DFT results

formula & system & theory & remark & highest occupied level of the slab's upper half (relative to vacuum) [eV] & lowest unoccupied level of the slab's upper half (relative to vacuum) [eV] \\
\hline
otherwise bare Y$_{2}$O$_{3}$(111) slab in the bixbyite structure carrying 4.6 adsorbed HBr per nm² & 1.94 nm² supercell & r2SCAN+rVV10 & a rebuilt layer, which a real surface needn't reach & -7.08 & -2.57 \\
initially bare rutile TiO2(110), after replacing 5.2 O per nm² by S & 1.15 nm² cell & HSE06//r2SCAN+rVV10 & sensitive to the slab's thickness & -7.38 & -5.19 \\
germanium (111) surface, fully hydrogen-terminated with one H per top Ge atom, after adsorbing 3.2 HCl per nm² & 1.25 nm² supercell & r2SCAN+rVV10 & a rebuilt layer, which a real surface needn't reach; this method missed its lab check on level shifts & -5.11 & -4.18 \\
OH-terminated Si(111) face (OH:Si = 1:1 in the top layer) after 7.8 OH per nm² are replaced by Cl & 1.15 nm² supercell & HSE06//r2SCAN+rVV10 & r2SCAN+rVV10 missed its lab check on level shifts & -6.25 & -4.63 \\
β-Si$_{3}$N$_{4}$(0001) bearing 6.0 NH$_{2}$ and 6.0 NH per nm², following the adsorption of 1.3 HF per nm² & 1.50 nm² supercell & HSE06//r2SCAN+rVV10 & - & -5.06 & -0.67 \\
4H-SiC(000-1):H (one H per top C atom) following adsorption of 1.0 O per square nanometre & 0.98 nm² supercell & r2SCAN+rVV10 & a rebuilt layer, which a real surface needn't reach; on the hexagonally stacked one of this polytype's two terraces; this method missed its lab check on level shifts & -4.05 & -1.60 \\
hydroxylated monoclinic ZrO2(001), with 7.5 bridging OH per nm², after adsorbing 7.5 HCl per nm² & 1.07 nm² cell & r2SCAN+rVV10 & a rebuilt layer, which a real surface needn't reach & -7.53 & -3.97 \\